First-principles data

compound	symmetry	case	theory	remark	result
orthorhombic CoTe2	-	-	GGA-PBE	-	density of electronic states g(E) within roughly 0.2 eV on either side of the Fermi level 0.755 states/eV per atom; spin polarization near the Fermi level -7.63 %; max. atomic spin moment m_s 0.522 μB
MoSi2-type Ti2Zn (001) surface	I4/mmm	10.7 Å thick film	r²SCAN	-	density of electronic states g(E) within roughly 0.2 eV on either side of the Fermi level 1.236 states/eV per atom
CrFeTe2 (10-10) surface	P-3m1	13.9 Å thick film	GGA-PBEsol	doubtful	density of electronic states g(E) within roughly 0.2 eV on either side of the Fermi level 0.593 states/eV per atom; spin polarization near the Fermi level 39.47 %
Mn2P2As3Cl3	P31m	-	GGA-PBE	-	density of electronic states g(E) within roughly 0.2 eV on either side of the Fermi level 0.158 states/eV per atom; spin polarization near the Fermi level -7.32 %; max. atomic spin moment m_s 3.945 μB
MnFeNi2	I-4m2	-	GGA-PBEsol	-	density of electronic states g(E) within roughly 0.2 eV on either side of the Fermi level 0.722 states/eV per atom; mean Fermi velocity ⟨v_F⟩ 3.079 10⁵ m/s; spin polarization near the Fermi level -29.02 %; max. atomic spin moment m_s 3.171 μB
L10 TiAl (110) surface	-	10.0 Å thick film	LDA	-	density of electronic states g(E) within roughly 0.2 eV on either side of the Fermi level 0.910 states/eV per atom
YTaSe6	Pm	atomically thin sheet, 1-layer	r²SCAN	-	density of electronic states g(E) within roughly 0.2 eV on either side of the Fermi level 0.229 states/eV per atom
tetragonal WSi2 (001) surface	-	11.7 Å thick film	r²SCAN+SOC	-	density of electronic states g(E) within roughly 0.2 eV on either side of the Fermi level 0.376 states/eV per atom
PtNiGe2 (010) surface	P21/m	5.4 Å thick film	GGA-PBEsol	-	density of electronic states g(E) within roughly 0.2 eV on either side of the Fermi level 0.530 states/eV per atom
rock-salt TiN (110) surface	Fm-3m	13.5 Å thick film	GGA-PBEsol	-	density of electronic states g(E) within roughly 0.2 eV on either side of the Fermi level 0.431 states/eV per atom
TaNb3N4 (100) surface	Imm2	4.4 Å thick film	r²SCAN	-	density of electronic states g(E) within roughly 0.2 eV on either side of the Fermi level 0.618 states/eV per atom
Bi-I (11-20) surface	-	13.8 Å thick film	r²SCAN+D3(BJ)-ATM	-	density of electronic states g(E) within roughly 0.2 eV on either side of the Fermi level 0.239 states/eV per atom
B2 ScAg	Pm-3m	(110) surface, 9.6 Å film	GGA-PBE	-	density of electronic states g(E) within roughly 0.2 eV on either side of the Fermi level 1.060 states/eV per atom
Ni3Sb	Pmmn	(100) surface, 8.4 Å film	revPBE	-	density of electronic states g(E) within roughly 0.2 eV on either side of the Fermi level 0.928 states/eV per atom
PtPd3Ni2Si3	Amm2	-	r²SCAN	-	density of electronic states g(E) within roughly 0.2 eV on either side of the Fermi level 0.210 states/eV per atom
In2PAs	-	(11-20) slab, ~10 Å thick ({110} of the parent cubic lattice), outermost In replaced by Ga	RPBE	-	density of electronic states g(E) within roughly 0.2 eV on either side of the Fermi level 0.546 states/eV per atom